CaMnO8S2 (C2/m), on the lattice of CaCoS2O8
functional: DFT (r2SCAN)
largest spin moment on one atom: 4.370 μB